Q: What does r2SCAN molecular dynamics give for one impact of a neutral 14.3 eV Xe atom on clean Pt(111) surface (impact at 45° to the surface normal on a slab at 0 K, incoming line at perpendicular distances of 1.53 and 1.54 Å from two uppermost Pt atoms) (remark: one trajectory, not a mean)?
A: The largest depth attained by Xe along the inward normal from the uppermost host atom (negative above it) is -1.66 Å, the distance of closest approach between the projectile and any Pt atom is 2.07 Å and the maximum Pt recoil energy in the slab is 2.77 eV.